Computed values

elementary step CH3CH(CH3)NC(CH2)NCH(CH3)CH3* → CH3CH(CH3)NC(CH2)NC(CH3)CH3* + H* on the Al/Cu-terminated η2-CuAl(001) surface, with cell axes ordered b < c < a by harmonic transition-state theory on optB88-vdW//rev-vdW-DF2 (remark: the same calculation in rev-vdW-DF2 missed its lab check on barriers) => log10 of the forward rate coefficient in s⁻¹ at 200 °C 2.3, log10 of the forward rate coefficient in s⁻¹ at 300 °C 4.3, log10 of the forward rate coefficient in s⁻¹ at 400 °C 5.7, log10 of the reverse rate constant in s⁻¹ at 300 °C, per site at unit coverages 7.2
the reaction Sc(N(CH3)2)2* → Sc(CH3NCH2)(N(CH3)2)* + H* on Sc/Si-terminated ScSi(010) (axes c < a < b) by harmonic transition-state theory on RPBE//rev-vdW-DF2 (remark: the barrier may be too low, as DFT didn't follow the whole path) => log10 of the forward rate coefficient in s⁻¹ at 200 °C 7.6, log10 of the forward rate coefficient in s⁻¹ at 300 °C 8.6, log10 of the forward rate coefficient in s⁻¹ at 400 °C 9.2, log10 of the reverse rate constant in s⁻¹ at 300 °C, per site at unit coverages 3.1
step cyclo[CH2CH2CH2CH2CH2CH2]* → cyclo[CH2CH2CH2CH2CH2CH]* + H* on silicon-terminated C49-TiSi2(021) (axes a < c < b) by harmonic transition-state theory on optB88-vdW//rev-vdW-DF2 (remark: the same calculation in rev-vdW-DF2 missed its lab check on barriers) => log10 of the forward rate coefficient in s⁻¹ at 200 °C -1.7, log10 of the forward rate coefficient in s⁻¹ at 300 °C 0.8, log10 of the forward rate coefficient in s⁻¹ at 400 °C 2.5, log10 of the reverse rate constant in s⁻¹ at 300 °C, per site at unit coverages -1.9, log10 of the reactive sticking coefficient at 300 °C -10.3
(CH3)2NNH2* → CH3N(CH3)NH* + H* on Pt(111) by harmonic transition-state theory on rev-vdW-DF2 (remark: this method missed its lab check on barriers) => log10 of the forward rate coefficient in s⁻¹ at 200 °C 4.0, log10 of the forward rate coefficient in s⁻¹ at 300 °C 5.4, log10 of the forward rate coefficient in s⁻¹ at 400 °C 6.4, log10 of the reverse rate constant in s⁻¹ at 300 °C, per site at unit coverages 5.2, log10 of the reactive sticking coefficient at 300 °C 0.0
reaction Ru(cymene)(tmm)* → Ru(CH2C(CH)CH2)(cymene)* + H* on Ru(0001) precovered with 5.0 O per nm², 1.59 nm² cell, cymene: p-cymene, tmm: trimethylenemethane by harmonic transition-state theory on rev-vdW-DF2 (remark: this method missed its lab check on clean surfaces' barriers; the barrier may be too low, as DFT didn't follow the whole path; may be too fast, as any rise to the separated fragments isn't counted) => log10 of the forward rate coefficient in s⁻¹ at 200 °C 8.9, log10 of the forward rate coefficient in s⁻¹ at 300 °C 9.7, log10 of the forward rate coefficient in s⁻¹ at 400 °C 10.2
elementary step Rh(cyclo[C(CHCH3)CHCHCHCH])(CHD)* → Rh(CHD)* + cyclo[C(CHCH3)CHCHCHCH]* over Rh(100), chd: 1,3-cyclohexadiene by harmonic transition-state theory on optB88-vdW//rev-vdW-DF2 (remark: the same calculation in rev-vdW-DF2 missed its lab check on barriers; a bond is so stretched that an adsorbate may be little more than its pieces; an adsorbate's ring lies on the surface, and has nearly left its metal; the barrier may be far too high, as the path may not begin at the reactant's lowest pose; the path may not begin at the reactant's pose; DFT didn't follow the whole path) => log10 of the forward rate coefficient in s⁻¹ at 200 °C 8.2, log10 of the forward rate coefficient in s⁻¹ at 300 °C 9.0, log10 of the forward rate coefficient in s⁻¹ at 400 °C 9.6
reaction TiCpCl2* → TiCpCl* + Cl* on Si/Ti-terminated Ti5Si3(0001) by harmonic transition-state theory on RPBE//rev-vdW-DF2 (remark: the program warned about an electronic state; an adsorbate's ring lies on the surface, and has nearly left its metal) => log10 of the forward rate coefficient in s⁻¹ at 200 °C 9.4, log10 of the forward rate coefficient in s⁻¹ at 300 °C 10.0, log10 of the forward rate coefficient in s⁻¹ at 400 °C 10.4
dissociation of adsorbed SiH2I into adsorbed SiHI and H on the Co/Si-terminated CoSi2(110) surface by harmonic transition-state theory on RPBE//rev-vdW-DF2 => log10 of the forward rate coefficient in s⁻¹ at 200 °C 11.5, log10 of the forward rate coefficient in s⁻¹ at 300 °C 11.8, log10 of the forward rate coefficient in s⁻¹ at 400 °C 11.9, log10 of the reverse rate constant in s⁻¹ at 300 °C, per site at unit coverages 12.8